DFT results

When the potassium scandium chromium chloride KScCrCl6 (C2/c) is calculated with r2SCAN+U+rVV10, the b-axis electron effective mass is 22 mₑ and the m$_{n}$* at 19° to the bc-plane normal is 32 mₑ.
When CaCrO$_{3}$ (C2/c) is calculated with r2SCAN+U, the m$_{n}$* at 6° to the bc-plane normal is 1.3 mₑ, the b-axis electron effective mass is 3.7 mₑ and the m$_{e}$* at 6° from c is 4.1 mₑ.
When Ca4MnF10 (R-3m) is calculated with r2SCAN+U, the effective mass of electrons in the (001) plane is 0.59 mₑ and the effective electron mass in the c direction is 2.3 mₑ.
We ran r2SCAN+U+rVV10 on ZnMn5Cl12 (C2/m) and found that its b-axis electron effective mass is 1.1 mₑ and its m$_{e}$*[100] is 1.1 mₑ.
When CsGdNiO3 (Cmcm) is calculated with r2SCAN+U, the m$_{e}$*[100] is 2.7 mₑ, the b-axis electron effective mass is 11 mₑ and the effective electron mass in the c direction is 50 mₑ.
When RbCuAsCl$_{6}$ (C2) is calculated with r2SCAN+rVV10, the electron effective mass m$_{e}$* at 23° to [101] is 5.9 mₑ, the electron effective mass m$_{e}$* at 19° to [10−1] is 11 mₑ and the b-axis electron effective mass is 27 mₑ.
When sinkankasite MnAl(HPO$_{4}$)$_{2}$(OH)·6H$_{2}$O is calculated with r2SCAN+U+rVV10, the m$_{e}$* at 12° from c is 0.51 mₑ, the electron effective mass m$_{e}$* (23° off the b-axis) is 0.52 mₑ and the m$_{n}$* at 11° to the bc-plane normal is 0.54 mₑ.
When PbErCuSe$_{3}$ (Pnma) is calculated with r2SCAN meta-GGA, the b-axis electron effective mass is 0.45 mₑ, the effective electron mass in the c direction is 0.48 mₑ and the m$_{e}$*[100] is 1.2 mₑ.
When C$_{15}$H$_{14}$O$_{4}$S (P-1) is calculated with r2SCAN+rVV10, the electron effective mass at 8° from the a axis is 13 mₑ and the electron effective mass m$_{e}$* at 18° to [101] is 30 mₑ.
We ran r2SCAN+U on Co$_{5}$Mn$_{3}$O$_{16}$ (Cm) and found that its b-axis electron effective mass is 13 mₑ and its electron effective mass at 22° from the normal to the ab plane is 33 mₑ.
We ran r2SCAN meta-GGA on KNa$_{3}$Ag$_{2}$As$_{2}$ (Pm) and found that its b-axis electron effective mass is 0.17 mₑ, its electron effective mass m$_{e}$* at 13° to [101] is 0.36 mₑ and its electron effective mass m$_{e}$* at 16° to [10−1] is 0.57 mₑ.
When RbIBr (I4/mmm) is calculated with r2SCAN+rVV10, the effective mass of electrons in the (001) plane is 3.1 mₑ and the effective electron mass in the c direction is 0.34 mₑ.
When MgAl$_{2}$B$_{28}$ (P1) is calculated with r2SCAN meta-GGA, the electron effective mass m$_{e}$* at 20° to [1−10] is 0.59 mₑ, the m$_{e}$* at 15° from c is 0.85 mₑ and the m$_{n}$* at 17° to the bc-plane normal is 2.0 mₑ.
When BaVSbO6 (P-31c) is calculated with r2SCAN meta-GGA, the effective mass of electrons in the (001) plane is 0.91 mₑ and the effective electron mass in the c direction is 12 mₑ.
When Fr2SiB4O9 (C2) is calculated with r2SCAN meta-GGA, the m$_{e}$* at 13° from c is 0.46 mₑ, the b-axis electron effective mass is 0.50 mₑ and the m$_{n}$* at 13° to the bc-plane normal is 0.53 mₑ.
We ran r2SCAN+rVV10 on C$_{12}$H$_{17}$FN$_{2}$O$_{3}$ (P-1) and found that its electron effective mass m* along a direction tilted 11° from the reciprocal axis b* is 0.92 mₑ and its electron effective mass at 7° from the a axis is 8.4 mₑ.